Computed values

r²SCAN run on orthorhombic V3SrO9 (No. 20) finished: average Bader charge of Sr = 1.72 e, average Bader charge of V = 2.27 e, average Bader charge of O = -0.95 e
r²SCAN run on Ag5Al7 (Pm) finished: average Bader charge of Ag = -0.74 e, average Bader charge of Al = 0.53 e
r²SCAN run on monoclinic Zn8Cu3Pt2 (No. 12) finished: average Bader charge of Pt = -1.06 e, average Bader charge of Cu = -0.04 e, average Bader charge of Zn = 0.28 e
r²SCAN run on ZrTiMn4 (C2/m) finished: average Bader charge of Zr = 1.17 e, average Bader charge of Ti = 1.13 e, average Bader charge of Mn = -0.58 e